Simulation summary

PBE+SOC predicts that ZrNbC2 [P4/nmm] (2 + 2 superlattice) (remark: doubtful: it includes the strain energy of another functional's geometry) has a ΔEf of -0.75 eV/atom.